Calculated properties

HSE06 gives ZnS (space group P6222) a calculated band gap of 2.51 eV. Measurements on ZnS (β (cubic)) find a band gap of 3.6 eV (direct).